Simulation summary

1. C (space group Fd-3m), S on C's site next to interstitial H, charge 0, spin 1/2, about Cs symmetry, nucleus: H with 1 S at 1.28 Å, part of the defect, 1.28 Å from the atom with the most spin: PBEsol on HSE06 geometries isotropic component of the ¹H hyperfine tensor -3.12 MHz, T(¹H) (A∥ = A_iso + 2T) 4.42 MHz, spin density integrated over the atom's Voronoi cell 0.016 electrons
2. GaN (space group P63mc), S on N's site at the perfect basal screw dislocation, Burgers vector 1/3⟨11-20⟩, line along ⟨11-20⟩, core structure: shuffle set, in the middle of a six-membered ring, one defect per 12.7 Å of line: r2SCAN meta-GGA d_NN(S), bulk, q = +1 2.25 Å, Löwdin charge of S in the bulk, charge state +1 -0.09 e